## amorphous Al2O3 with 7.2 OH per nm², reaction butanal → butanal* (bound by its C and its O, with one of the surface's OH pulled off it and onto the C in the product's settled form), 1.11 nm² cell, gas at 10 Pa
transition-state theory on rev-vdW-DF2//r2SCAN+rVV10 results
remark: this method missed its lab check on sticking probabilities; one patch of a glass that a learned potential made; the slab has a lower form
lg(k_rev/s⁻¹), T = 250 °C: 1.8